First-principles data

| crystal | symmetry | case | method | remark | result |
|---|---|---|---|---|---|
| IGZO | P2/m, no. 10 | Cr substitutional on Ga, Ga and Zn ordered in rows, charge +2, spin 1/2, about Cs symmetry, nucleus: O with 1 Cr at 1.76 Å, 1 Ga at 2.02 Å and 1 Zn at 2.12 Å, 1.76 Å from the atom with the most spin, mean of 2 alike | DD-PBE0 on HSE06 geometries | - | isotropic ¹⁷O hyperfine coupling a -2.75 MHz; axial ¹⁷O hyperfine coupling b (A∥ = a + 2b) -11.3 MHz; quadrupole coupling eQVzz/h of ¹⁷O 5.92 MHz; net spin on the atom (in its Voronoi cell) 0.025 electrons |
| N2/CoAl(110) with mixed Al/Co termination | - | - | detailed balance with unit sticking on r²SCAN+rVV10//rev-vdW-DF2 | the same calculation in rev-vdW-DF2 missed its lab check on binding energies; the slab's lower magnetic state isn't used | log10 of the desorption rate constant in s⁻¹ (200 °C) 4.9; log10 of the desorption rate constant in s⁻¹ (300 °C) 6.7; log10 of the desorption rate constant in s⁻¹ (400 °C) 8.0 |
| zincblende indium phosphide | - | F interstitial, charge state -1, free-carrier scattering neglected, defect concentration 1 × 10²⁰ cm⁻³ | r²SCAN + T-matrix and Boltzmann transport | this method missed its lab check on dopants that give free carriers; the defect's scattering is probably a little low | mean phonon-defect scattering rate from the force-constant change alone (0.5 THz) 0.034 ns⁻¹; mean phonon-defect scattering rate from the force-constant change alone (1 THz) 0.82 ns⁻¹; mean phonon-defect scattering rate from the force-constant change alone (1.5 THz) 8.4 ns⁻¹; mean phonon-defect scattering rate from the force-constant change alone (2 THz) 30 ns⁻¹; mean phonon-defect scattering rate from the force-constant change alone (3 THz) 26 ns⁻¹ |
| beta-silicon nitride | - | N vacancy adjacent to a Ge substitutional on Si, charge -2, spin 1/2, on the N site with 3 Si at a mean 1.74 Å, about Cs symmetry, nucleus: Ge with 3 N at 2.01 to 2.15 Å and 2 Si at 2.43 Å, part of the defect and with the most spin | hybrid DFT (HSE06) | the isotropic part lacks core polarization | isotropic ⁷³Ge hyperfine coupling a -527 MHz; axial ⁷³Ge hyperfine coupling b (A∥ = a + 2b) -10.4 MHz |
| gas-phase dissociation InCl(NEt2) → In(NEt2) + Cl | - | - | B2GP-PLYP-D3(BJ)//ωB97X-D3(BJ) | not checked against measurements | bond dissociation energy at 0 K 2.36 eV |
| purple plague | Fm-3m, no. 225 | cleavage along the (100) plane, CaF2-type | DFT (r2SCAN) | this method missed its lab check; leaves out plastic flow and lattice trapping | Griffith mode-I fracture toughness (lowest over the crack front's directions) 0.61 MPa m^0.5; Griffith mode-I fracture toughness (highest over the crack front's directions) 0.63 MPa m^0.5 |
| diamond (carbon) | - | native C interstitial adjacent to Si on a lattice site, charge -2, atom: Si with 5 C at 1.74 to 1.95 Å, part of the defect | HSE06 ΔSCF on r²SCAN geometries | such values missed their lab check; the frozen core may make Si's shifts 10 to 20% too large | core-level Si 2p binding-energy shift (relative to Si on C's site at charge 0) -2.55 eV |
| aqueous reaction of H3PO4 with Sn(OH)3-NHSn(OH)3 (a model cluster for the oxidised surface of tin nitride) that breaks the Sn–N bond | - | 3 extra explicit H2O, [etchant] = 1 M, incoming ligand coordinates to the metal first | ωB97M-V/C-PCM//B3LYP-D4 | this method missed its lab check; no saddle was found, so a constrained structure stands in for it; includes the metal's uptake of water; the metal may hold too few waters; forms with a further bridge, which can be much lower, were left out | Gibbs energy of the second transition state relative to the separated reactants (Sn-N breaks, 25 °C) -62.1 kJ/mol |
| reaction CH2CHO* + O* → CH2CO* + OH* on the Ru(0001) surface | - | - | optB88-vdW//rev-vdW-DF2 | not checked against measurements | reaction energy (each species adsorbed separately) 0.45 eV |
| amorphous SiO2 with 4.1 OH per nm² | - | reaction Ru(C6H6)(chd) → Ru(C6H6)* + chd (with further changes of bonds; Ru(C6H6)(chd) = (benzene)(1,3-cyclohexadiene)ruthenium), 1.45 nm² cell | optB88-vdW//r²SCAN+rVV10 | not checked against measurements; one patch of a glass that a learned potential made; other bonds change too; the slab has a lower form | reaction energy (from the separated reactants to the separated products) 1.12 eV |
| gas-phase reaction MoOF4 + SiH3NHSiH3 → MoO(N(SiH3)2)F3 + HF | - | second reactant: a molecular model of an imide bridge; surface modeled: silicon nitride | transition-state theory with Eckart tunneling on ωB97M-V//ωB97X-D3(BJ) (ωB97X-V for some structures) | not checked against measurements | log10 of the reaction probability per collision (100 °C, high-pressure limit) -12.2; log10 of the reaction probability per collision (200 °C, high-pressure limit) -10.9; log10 of the reaction probability per collision (300 °C, high-pressure limit) -10.0; log10 of the reaction probability per collision (400 °C, high-pressure limit) -9.4 |
| hydroxylated monoclinic ZrO2(-111), with 4.5 bridging OH per nm² | - | C atom (in C2H3O2; bonded to 3 H and C) of reacted acetic acid (split into C2H3O2 (on Zr) and H (on O)), coverage 0.75 per nm² | r²SCAN ΔSCF on r²SCAN+rVV10 geometries | not checked against measurements; other products may be lower | core-level C 1s binding-energy shift (relative to C bonded to 3 H and C in gaseous AcOH) -1.48 eV; initial-state part of the C 1s shift (relative to C bonded to 3 H and C in gaseous AcOH) 0.05 eV; final-state (screening) part of the C 1s shift (relative to C bonded to 3 H and C in gaseous AcOH) -1.53 eV |
| wurtzite gallium nitride | - | Ir substitutional on Ga, net magnetization 2 μB (q = 0), 3 μB (q = -1) | HISS | this method missed its lab check | transition level above valence band (0/-1) 2.82 eV; transition level below conduction band (0/-1) 1.24 eV |
| hydrogen-covered silicon (001)-2×1 surface with its in-plane lattice parameter changed by +3.0% | - | reaction SiCl2(g) + H* → SiHCl2* (insertion in a surface bond) at a surface Si atom, 2.51 nm² simulation cell | transition-state theory on ωB97M-V//r²SCAN+rVV10 with a CCSD(T) cluster correction | not checked against measurements | log10 of the rate of crossing the barrier in s⁻¹ (from the gas at 1 Torr, per free site, 400 °C) -0.4; log10 of the rate of crossing the barrier in s⁻¹ (from the gas at 1 Torr, per free site, 600 °C) 0.1; log10 of the rate of crossing the barrier in s⁻¹ (from the gas at 1 Torr, per free site, 800 °C) 0.5; log10 of the rate of crossing the barrier in s⁻¹ (from the gas at 1 Torr, per free site, 1000 °C) 0.7; log10 of the rate constant of crossing the barrier in s⁻¹ (from the adsorbed state, 400 °C) 6.7; log10 of the rate constant of crossing the barrier in s⁻¹ (from the adsorbed state, 600 °C) 7.9 |
| electron-induced loss of a singly charged iodine cation from gas-phase RuOI2 leaving neutral RuOI and 2 free electrons | - | - | r²SCAN-D4//ωB97X-D3(BJ) | not checked against measurements; includes a large, rough spin-orbit shift; a ground state's spin is unsure | thermochemical threshold energy at 0 K 12.93 eV |
| gas-phase reaction LaCp2(NMe2) → LaCp2 + NMe2 | - | - | PBE0-D3(BJ) | not checked against measurements | bond dissociation enthalpy at 298 K 321.0 kJ/mol; reaction entropy at 298 K and 1 bar 169 J/(mol K) |
| gas-phase dissociative electron attachment e⁻ + SeCl(OiPr) → SeCl⁻ + OiPr | - | - | B2GP-PLYP-D3(BJ)//ωB97X-D3(BJ) | not checked against measurements | thermochemical threshold energy at 0 K 0.06 eV |
| electron-induced loss of a singly charged fluorine cation from gas-phase GaFI leaving neutral GaI and 2 free electrons | - | - | CCSD(T)//ωB97X-D3(BJ) | not checked against measurements | thermochemical threshold energy at 0 K 20.59 eV |
| bare (110) face of molybdenum | - | reaction MeSH → CH3S* + H* (MeSH = methanethiol), 1.12 nm² periodic slab model | RPBE//r²SCAN+rVV10 | not checked against measurements | reaction energy (from the separated reactants to the adsorbed products) -2.44 eV |
| vacancy of S beside a vacancy of S across the layer in free-standing monolayer 2H-WS2 | - | - | hybrid DFT (HSE06) | such values missed their lab check | transition level above valence band (0/-1) 1.91 eV; transition level below conduction band (0/-1) 0.45 eV; transition level relative to the vacuum level (0/-1) -4.20 eV |
| clean Ge(100)-p(2×2) surface with asymmetric dimers | - | surface Ge atom (bonded to H and 3 Ge; 0.4 Å below the adsorbate-free surface's top heavy atom) beside reacted HCl (split into Cl (on Ge) and H (on Ge)), adsorbate coverage of 0.78 per nm² | r²SCAN ΔSCF on r²SCAN+rVV10 geometries | a 3p hole stands in for the 3d one; other products may be lower | core-level Ge 3d5/2 binding energy (from the vacuum level of the adsorbate-free surface, calibrated to one measured line) 34.00 eV; core-level Ge 3d5/2 binding-energy shift (relative to the substrate's own line) 0.20 eV; initial-state part of the Ge 3d5/2 shift (relative to the substrate's own line) 0.03 eV; final-state (screening) part of the Ge 3d5/2 shift (relative to the substrate's own line) 0.17 eV |
| CH3 adsorbed on Ir(211) | - | - | detailed balance with unit sticking on RPBE//rev-vdW-DF2 | the same calculation in rev-vdW-DF2 missed its lab check on binding energies | log10 of the desorption rate constant in s⁻¹ (200 °C) -5.9; log10 of the desorption rate constant in s⁻¹ (300 °C) -2.0; log10 of the desorption rate constant in s⁻¹ (400 °C) 0.7 |
| phosphosilicate glass with one P to eight Si (modelled as Si32P4O74) | - | reaction P=O + NH3 → P(NH2)-OH of one molecule with one P=O bond, at one 1.46 Å bond picked as typical, with the attacked P bonded to O at 1.46, O at 1.55, O at 1.57 and O at 1.58 Å, and the double bond's O to 1 P, with the molecule beside it, before it reacts | r²SCAN+rVV10 | the glass is a bond-switching model; other bonds change too | Bader charge of the attacked P 3.76 e; Bader charge of the double bond's O -1.48 e; Bader charge of the molecule's N -1.31 e; Bader charge of the transferred H 0.46 e |
| Si0.5Ge0.5(100)-(2×1), with one H on each dimer atom, after adsorbing 19.6 O per nm² | - | removal of one surface atom as SiH(g), 1.23 nm² cell | HSE06//r²SCAN+rVV10 | not checked against measurements; a rebuilt layer, which a real surface needn't reach; an upper bound; one random arrangement of the alloy | removal energy (at the easiest site found, with any ligands taken from the surface) 7.72 eV |